DFT results

When triclinic Mg4Ga2Sn3 [P-1, No. 2] is calculated with r²SCAN, the Ga 4s partial density of states at the Fermi level per eV per Ga atom is 0.11, the Ga 4p partial density of states at the Fermi level per eV per Ga atom is 0.42, the Sn 5s partial density of states at the Fermi level per eV per Sn atom is 0.068 and the Sn 5p partial density of states at the Fermi level per eV per Sn atom is 0.40.
We ran HSE06 on triclinic vanadium(IV) oxyfluoride [P1, No. 1] and found that its theoretical band gap is 2.41 eV.
When tetragonal Zr4CuAl [I422, No. 97] is calculated with r²SCAN, the colour parameter L* is 82, the color coordinate a* is -1, the CIE 1976 b* coordinate is 2 and the CIELAB chroma C* is 2.
When monoclinic NaCeBrCl4 [C2/m, No. 12] is calculated with r2SCAN+rVV10, the splitting of the top two valence bands is 0.04 eV.